PET-OMat-S (machine-learned potential) predicts that CuPt-ordered GaP$_{0.5}$As$_{0.5}$ has an energy difference ΔE with respect to the P3m1 arrangement having 17% dissimilar-atom pairs of 0.184 meV atom⁻¹.
LAK predicts that ordered Sn$_{0.1}$Si$_{0.9}$ (space group I-4m2) has a m$_{e}$* of 0.30 m_0.
PBEsol gives PtNi$_{3}$ (space group R-3m) a magnetization M of 0.57 Bohr magnetons per atom. As measured, Ni0.75Pt0.25 (alloy) has a saturation moment per atom of 0.44 μB.
PBE gives a sheet of hafnium diselenide (HfSe$_{2}$) an average nearest-neighbor distance ⟨d$_{NN}$⟩ of 2.688 angstrom, a height difference Δz between the highest and lowest atoms of 3.152 angstrom, a unit-cell edge length a of 3.772 angstrom and a mean bond length between the Se site and its 3 nearest neighbours of 2.688 angstrom.